First-principles data

amorphous In-Ga-Zn oxide (In:Ga:Zn = 2:1:2), O atom (of those within 4 Å) whose 1s level changes most at an O vacancy (charge +2) by HSE06 ΔSCF on r²SCAN geometries (remark: not checked against measurements; a learned potential made the glass; some sites include a lasting rearrangement of the glass) => O 1s ΔBE spread (1σ over 31 sites) 0.48 eV